Simulation summary

Crystal, System, Theory, Remark, Shortest bond length between an Br atom of the adsorbate and an Ga atom of the surface [Å], Largest change in d(Br–H) from the free to the adsorbed molecule [Å]
clean GaN(10-10) with adsorbed HBr, "coverage 1.01 per nm², intact", r2SCAN+rVV10, "at best metastable, as a reacted form is lower in r2SCAN+rVV10", 2.71, 0.019